Simulation summary

r2SCAN run on zinc-blende AlP (F-43m, No. 216), interstitial C atom finished: distance from the C atom to its nearest neighbour, P (charge +2) = 1.63 Å, distance from the C atom to its nearest neighbour, P (charge +1) = 1.66 Å, distance from the C atom to its nearest neighbour, P (charge 0) = 1.71 Å, distance from the C atom to its nearest neighbour, P (charge -1) = 1.77 Å, distance from the C atom to its nearest neighbour, P (charge -2) = 1.86 Å
r2SCAN run on zinc-blende GaP (F-43m), C on Ga's site finished: distance from the C atom to its nearest neighbour, P (charge -2) = 1.81 Å, displacement of the C atom from the lattice site (charge -2) = 0.88 Å